According to r2SCAN+rVV10//rev-vdW-DF2, the reaction Co(Me-amd)* + O* → Co(CH3NC(CH3)NCH2)* + OH* on Co(0001) (Me-amd: N,N'-dimethylacetamidinate) (remark: the same calculation in rev-vdW-DF2 missed its lab check) has an activation energy relative to the separately adsorbed reactants of 1.40 eV.

At the r2SCAN level, an H atom (neighbours In at 1.83 Å (which has 4 O), In at 2.20 Å (5 O); nearest O at 2.83 and 2.92 Å) at an O vacancy holding one H (charge +1; as H on metal; the missing O was bonded to 3 In; nearest metals In at 2.1 Å, In at 2.3 Å, In at 3.1 Å, In at 3.7 Å and In at 3.9 Å) in amorphous In2O3 (remark: such values missed their lab check, which had only other elements; a learned potential made the glass; includes a lasting rearrangement of the glass) shows a ²H quadrupolar coupling constant (C_Q) of 0.040 MHz and a quadrupolar asymmetry parameter ηQ of 0.51.

According to r2SCAN, polar orthorhombic (Pca21) HfO2 with Mg on 3.12% of the cation sites and compensating vacancies on 1.56% of the O sites ((001) film at 0% biaxial strain, one quasi-random Hf31MgO63 cell, single domain, axis 1 the long one and 3 along the polarization as counted from fluorite) (remark: not checked against measurements) has a d33,f along the film normal of -2.87 pm/V.

According to r2SCAN, an In atom (neighbours O at 2.09, 2.10, 2.16, 2.17, 2.37 and 2.41 Å; nearest metal Ga at 3.14 Å; 2.84 Å from the defect) at interstitial H (charge +1; as a hydroxyl; nearest metals Ga at 2.7 Å, In at 2.8 Å, In at 2.8 Å, In at 2.8 Å and Zn at 2.9 Å) in In-Ga-Zn oxide (amorphous, 3:1:2 metal atomic ratio) (remark: such values missed their lab check, which had only other elements; a learned potential made the glass; includes a lasting rearrangement of the glass) has a ¹¹⁵In quadrupolar coupling constant C_Q of 326 MHz and a quadrupolar asymmetry parameter ηQ of 0.20.

According to PBEsol, vacancies created by randomly removing Ni atoms in Ni₃Si in Pm3̄m (c = 5.8/100 per lattice site, or 8% relative to Ni sites only) has a Fermi-level DOS per atom of 0.46 states/(eV atom).

At the r2SCAN+rVV10 level, the reaction Hf(NEtMe)4 → C12H31HfN4* + H* (by C-H scission; Hf(NEtMe)4 = tetrakis(ethylmethylamido)hafnium) at a full inhibitor layer of ethanol (bound by EtOH → C2H5O* + ½ H2; 6.7 per nm²), less one molecule per cell, on bare W(110) slab (in-plane cell area 1.48 nm²) (remark: the reference layer relaxed to a lower form) shows a length of the reacting C–H bond in the transition-state structure of 1.59 Å, a length of the reacting H–W bond in the transition-state structure of 2.08 Å and a length of the reacting C–W bond in the transition-state structure of 2.49 Å.

According to r2SCAN-D4//ωB97X-D3(BJ), the gas-phase dissociative ionization e⁻ + SnMe2(OH)2 → SnMe(OH)2⁺ + CH3 + 2 e⁻ (remark: not checked against measurements) has a minimum energy thermochemically required for the reaction at 0 K of 9.87 eV.

At the ωB97M-V//ωB97X-D3(BJ) level, gaseous ZnH(hmds) (name: (bis(trimethylsilyl)amido)hydridozinc) (remark: not checked against measurements; the ion is at best metastable) shows an adiabatic electron affinity (AEA) of -0.04 eV and a vertical electron detachment energy of the anion of 1.09 eV.

At the transition-state theory on HSE06-D3(BJ)//r2SCAN+rVV10 level, the reaction C6H13S* + H2 → HexSH + H* at a full inhibitor layer of hexanethiol (bound by HexSH + OH* → C6H13S* + H2O; 4.5 per nm²) on a-Al₂O₃ with a surface OH coverage of 7.2 per nm² (1.11 nm² supercell, gas pressure 10 Pa) (remark: r2SCAN+rVV10 missed its lab check on layers' densities and losses; an upper limit; one patch of a glass that a learned potential made; the slab has a lower form) shows a log10 of the probability of reaction per gas-surface collision at 250 °C of -19.0.

According to r2SCAN, the N-for-O substitution in amorphous Ga-Zn oxide with 1 Ga to every 1 Zn (O site, first coordination shell in the undefected structure: 2 Ga (1.80, 1.83 Å) + 1 Zn (1.95 Å)) (remark: a learned potential made the glass; not checked against measurements, and a related check on crystals missed; one site in one model) has a (+1/-1) charge transition level above the VBM of 0.93 eV.

At the PBEsol on r2SCAN+rVV10 geometries level, N on the O sublattice at the 180° domain boundary on (100) in polar orthorhombic Hf₀.₅Zr₀.₅O₂ (Pca2_1, No. 29) (tetragonal distortion in phase across the boundary, polar layers not offset, cation planes alternating along the c axis, net charge -1, defect at nonpolar parent coordinates (0.25, 0.25, 0.25), O site of coordination number 4, 51 Å² of boundary per defect, boundary motion with O confined to its cation tetrahedron) (remark: not checked against measurements; the fixed cell favours places midway through a step; depends on the cell's width; uncorrected for its images' field, which can attract the wall) shows a barrier to the wall stepping through the defect in the more favourable direction of 0.341 eV, a domain-wall step barrier through the defect, harder direction of 0.345 eV, a ΔE_barrier for the DW to pass the defect, overall, easier direction of 0.397 eV and an overall activation energy for the domain wall to cross the defect, harder direction of 0.414 eV.

At the PBEsol level, rutile TiO₂ with 1 Ti replaced by Al and 1 by Ta in a supercell of 8 formula units (lowest-energy configuration found, (101) film coherently strained to IrO₂, space group P1) (remark: not checked against measurements; for one orientation of the dopants) shows a computed VBM–CBM gap of 2.03 eV.

According to HSE06 on r2SCAN geometries, an In atom (bonded to 6 O; 3.26 Å from the defect) at interstitial H (charge -1; as H on metal; nearest metals In at 2.0 Å, In at 2.0 Å, In at 2.7 Å, In at 3.1 Å and In at 3.2 Å) in a-InZnO (In:Zn = 5:1) (remark: such values missed their lab check, which had only other elements; a learned potential made the glass; usually not the lowest form at this charge; includes a lasting rearrangement of the glass) has a ¹¹⁵In quadrupolar coupling constant C_Q of -186 MHz.

At the rev-vdW-DF2//r2SCAN+rVV10 level, an inhibitor layer of 1-hexyne (bound by BuCCH → C6H9* + ½ H2) on bare Cu(111) (1.48 nm² cell) (remark: r2SCAN+rVV10 missed its lab check on layers' densities and losses) shows an incremental reaction energy per molecule from 4 to 4.7 molecules per nm² of -0.63 eV, an incremental reaction energy per molecule from 4.7 to 5.4 molecules per nm² of -0.85 eV, an incremental reaction energy per molecule from 5.4 to 6.1 molecules per nm² of -1.22 eV and an incremental reaction energy per molecule from 6.1 to 6.7 molecules per nm² of 1.15 eV.

According to PBE0-D3(BJ)//ωB97X-D3(BJ), the gas-phase dissociative ionization e⁻ + SiH3(SiMe3) → SiH2(SiMe3) + H⁺ + 2 e⁻ (remark: not checked against measurements) has a minimum energy thermochemically required for the reaction at 0 K of 17.20 eV.

At the PBEsol ΔSCF on r2SCAN geometries level, the Sn-N pair (Sn_Si–Nᵢ) in Si (charge +1, atom: Si with 1 N at 1.75 Å, 3 Si at 2.32 to 2.59 Å and 1 Sn at 2.71 Å, 1.8 Å from the defect) (remark: such values missed their lab check; one k-point can split like atoms by about 0.3 eV; the frozen core may make Si's shifts 10 to 20% too large) shows a Si 2p core-level shift relative to the perfect crystal of 1.06 eV.

At the ωB97M-V//ωB97X-D3(BJ) level, the gas-phase dissociation TaCl4(OEt)⁺ → TaCl3(OEt) + Cl⁺ (remark: not checked against measurements) shows a ΔE of dissociation at 0 K of 7.09 eV.

At the scalar-relativistic MP2 level, a pair of neutral Li and N atoms in vacuum (lowest electronic state found, classical scattering, repulsive part of the potential, vs. center-of-mass energy) (remark: not checked against measurements) shows a diffusion cross-section Q⁽¹⁾ at E = 100 eV of 0.744 Å², a diffusion cross-section Q⁽¹⁾ at E = 300 eV of 0.332 Å², a diffusion cross-section Q⁽¹⁾ at E = 1000 eV of 0.112 Å² and a diffusion cross-section Q⁽¹⁾ at E = 3000 eV of 0.0307 Å².

At the r2SCAN ΔSCF on r2SCAN+rVV10 geometries level, a surface O atom (bonded to Ti, and to Si of the adsorbate; accepting an H bond from O; 0.1 Å above the adsorbate-free surface's top heavy atom) beside the adsorbed product of the step O-H* + SiMe3(NMe2) → O-SiMe3* + HNMe2 on surface-hydroxylated anatase TiO₂(001) (4.7 OH_t/nm²) (adsorbed at a surface density of 0.78 × 10¹⁴ per cm²) (remark: its lab check passed, but had no case like this; the real surface's full reconstruction is left out; the product may have lower forms) shows an O 1s core-level binding energy (CLBE, from the surface's pre-adsorption vacuum level, aligned to one measured peak) of 536.28 eV, an O 1s chemical shift referenced to the substrate's own O 1s line of 0.63 eV, an initial-state contribution to the O 1s core-level shift relative to the substrate peak of -0.19 eV and a relaxation contribution to the O 1s chemical shift with respect to the substrate peak of 0.82 eV.

According to rev-vdW-DF2, N₂ on NH-precovered Rh(111) (4.0 NH/nm²) (slab cell with a surface area of 1.01 nm²) (remark: this method missed its lab check on clean surfaces) has an adsorption energy E_ads (negative = bound) of -0.56 eV and a weakening of adsorption relative to the clean surface (positive if weaker) of 0.07 eV.

At the RPBE level, hcp-Ru STGB (101̄2)[12̄10] with Ag solute (0.69 nm² per solute atom) (remark: only its sign in r2SCAN was checked against measurements) shows an effect of solute on work of separation, per solute atom, Rice-Wang (positive = cohesion-enhancing, negative = embrittling), without solute rearrangement to other surface sites of -0.40 eV.

According to HSE06 on r2SCAN geometries, a Ga atom (bonded to 4 O; 2.77 Å from the defect) at an O vacancy holding one H (charge +1; as H on metal; the missing O was bonded to 1 In, 2 Ga and 1 Zn; nearest metals Ga at 1.9 Å, Zn at 2.1 Å, In at 2.3 Å, Ga at 2.5 Å and Ga at 2.9 Å) in amorphous InGaZnO4 (remark: such values missed their lab check; a learned potential made the glass) has a NQCC C_Q for Ga-71 of 15.2 MHz.

According to r2SCAN with a full core hole, an O atom (neighbours Zn at 2.00 Å (which has 4 O), In at 2.10 Å (5 O), In at 2.16 Å (6 O), In at 2.53 Å (6 O)) in In-Ga-Zn oxide (amorphous, 3:1:1 metal atomic ratio) (quenched structure 4, no defects, broadening of 1 eV, energy axis shifted so the ZnO peak matches experiment) (remark: such values missed their lab check; a learned potential made the glass) has a leading-edge position of the O K-edge XAS at σ_abs = 0.25 Mb of 531.49 eV, an E_centroid (O K-edge XAS, 528–548 eV) of 538.16 eV, a position of the 1st of 3 absorption peaks at the O K edge of 533.7 eV, an energy of the 2nd of 3 maxima in the oxygen K-edge X-ray absorption spectrum of 536.4 eV and an E_peak (O K-edge absorption, peak 3 of 3) of 541.2 eV.

According to vdW-DF2, Hf(OMe)4 adsorbed on Mo(110), with half a layer of O in threefold hollows (2×1) (not dissociated, surface concentration 0.89E14 cm-2) (remark: not checked against measurements; counts from the monomer, though the vapour can be largely dimers) has an adsorption energy (negative if bound) of -2.01 eV.

At the r2SCAN level, polar Pca2₁ HfO₂ with cation-site fractions of 6.25% Gd and 6.25% Ta (at zero stress, single quasirandom Hf₂₈Gd₂Ta₂O₆₄ supercell without domain walls, tensor axes: 1 long axis, 3 along P (P = 0 in fluorite)) (remark: not checked against measurements) shows a piezoelectric strain constant d33 of -1.8 pm/V, a piezoelectric strain constant d31 of -4.2 pm/V, a piezoelectric strain constant d32 of -1.7 pm/V, a piezoelectric strain constant d15 of -3.3 pm/V, a piezoelectric strain constant d24 of 7.2 pm/V and a d33,f piezo coefficient of a clamped thin film (c-axis direction) of -3.49 pm/V.

According to ωB97X-D3(BJ), gaseous WF6(NMe3)⁺ (doublet, in loosely held pieces, cation of: hexafluoro(trimethylamine)tungsten) has a stockholder (Hirshfeld) charge on W of 1.01 e, a minimum Hirshfeld charge on a single F atom of -0.18 e, a max. Hirshfeld charge on one F atom of -0.13 e, a net Hirshfeld spin population at the W site of 0.00 and a Hirshfeld spin on each F of 0.00.

According to r2SCAN+rVV10//rev-vdW-DF2, c-[CCHCHCHCH] adsorbed on Al₃Ti(110) with Al termination (remark: the same calculation in rev-vdW-DF2 missed its lab check) has a formation energy w.r.t. CH₄(g) + H₂(g) of 6.61 eV.

According to r2SCAN, a Ga atom (neighbours O at 1.84, 2.00, 2.00 and 2.05 Å; H at 1.64 Å; nearest metal In at 3.29 Å; 1.64 Å from the defect) at an O vacancy holding one H (charge -1; as H on metal; the missing O was bonded to 1 In and 2 Ga; nearest metals In at 1.5 Å, Ga at 1.7 Å, Ga at 2.7 Å, Ga at 3.5 Å and In at 3.7 Å) in amorphous In-Ga oxide (In:Ga = 1:1) (remark: such values missed their lab check; a learned potential made the glass; metals trap two of the electrons, and in HSE06 such forms are almost never as stable as charge +1) has a NQCC C_Q for Ga-71 of 13.3 MHz and a quadrupolar asymmetry parameter ηQ of 0.75.

At the DD-PBE0 level, a-InGaZnO (In:Ga:Zn = 2:1:1) with one O atom replaced by N (in place of an O atom that was bonded to two Zn (1.91, 1.95 Å) and two In (2.18, 2.28 Å)) (remark: a learned potential made the glass; not checked against measurements, and a related check on crystals missed; a single hole may be bound too weakly; one site in one model) shows an effective electron correlation energy (U) of 0.26 eV.

According to CCSD(T)//ωB97X-D3(BJ), the gas-phase ion-pair formation e⁻ + PEt → P⁻ + C2H5⁺ + e⁻ (remark: not checked against measurements) has a minimum energy thermochemically required for the reaction at 0 K of 9.92 eV.

According to HSE06 on r2SCAN+rVV10 geometries, a free-standing (001) film of 4 cation layers cut from tetragonal (P42/nmc) ZrO2 (indexed on a 3.6 × 3.6 × 5.2 Å cell, with 2 H2O taken up on each face per 26 Å² cell) (remark: not checked against measurements) has a parent-crystal ΔE vs. bulk monoclinic (P21/c) of 95.3 meV per cation.

At the LC-ωPBE-D3(BJ)/SMD//B3LYP-D4 level, the aqueous cleavage of the Si-N bond of Si(NH2)3-NH2 (a cluster model of silicon nitride) by water (helped by acetic acid) (3 further explicit waters, etchant at 1 mol/L, an alternative to the lowest path found, associative path) (remark: this method missed its lab check; ωB97M-V's Si-N barriers are far below those from measured etch rates) shows an overall free-energy barrier ΔG‡ (25 °C, largest climb from the reactants or any earlier minimum) of 43.9 kJ mol⁻¹.